Computed values

Crystal, Space group, System, Theory, Length of lattice vector a [Å], c lattice constant [Å], Calculated density [g/cc], Average nearest-neighbor distance [Å], min. Ga–1NN distance [Å], Maximum first-shell bond length around gallium [Å], measured
defect chalcopyrite HgGa2Se4, I-4, +1.5% uniaxial strain along [001], DFT-PBEsol, 5.694, 10.97, 6.121, 2.459, 2.426, 2.434, "unstrained HgGa2Se4 (defect chalcopyrite, I-4): density 6.18 g/cm³; unstrained HgGa2Se4 (tetragonal, I-4): a = 5.693 Å"